First-principles data

Crystal, Space group, Case, Functional, Electron affinity [eV]
GaO3Y (001), C2/m, 18.1-Å-thick slab, PBE, 4.91
ordered Hf0.5Ti0.5O2 (010), P2_1/m, 3.8-Å-thick slab, PBEsol+U, 3.24